Computed values

Calculations on HfAl₂ZnN₄ in #121 with vdW-DF2 (remark: without LO-TO splitting) yield a highest zone-center phonon of 714 cm-1. With DFT-LDA, we obtain for Sn₇Se₂Te₅ in #12 (+1.5% shear deformation between [100] and [010]) an energy relative to the unstrained cell of 1.194 meV/atom and a shear stress of 0.878 GPa. With GGA-PBEsol, we obtain for Ta2Mo2CN in Imm2 a resistivity at 300 K of 28.5 μΩ cm. With DFT-LDA, we obtain for L21 GaNi₂Hf a density of states within about 0.2 eV of the Fermi level of 0.687 states/eV per atom and a mean Fermi velocity of 3.667 10⁵ m/s. With HSE, we obtain for GaZnPdBa in #8 a calculated band gap of 0.00 eV. Calculations on Sc6ZnGeN8 in P-42m with vdW-DF-C09 yield a calculated smallest direct gap of 1.794 eV. Calculations on ordered HgSe₀.₇₅Te₀.₂₅ in #8 with r²SCAN yield a bulk modulus of 44 GPa. With SevenNet-0 (machine-learned potential), we obtain for NiIrCa₂O₆ in #87 a volume of 11.8 Å³/atom. With r²SCAN, we obtain for Al₄SrS₇ in #15 (+2% [010] uniaxial strain, lateral dimensions fixed) a lowest optical phonon at the zone centre (negative if imaginary) of 43.01 cm⁻¹, a mean electronic relative permittivity of 4.084 and a long-wavelength refractive index (mean over directions) of 2.021. Calculations on ordered Ga₀.₇₅Al₀.₂₅As₀.₂₅Sb₀.₅P₀.₂₅ in #6 with GGA-PBEsol yield a volume of 24.8 Å³/atom. With HSE, we obtain for ordered FrCdBr₀.₅Cl₂.₅ in #38 a calculated band gap of 4.71 eV. Calculations on AlLaF₆ in #148 with GGA-PBEsol (remark: doubtful) yield a hole mass (harmonic mean over directions) of 6.852 m_e.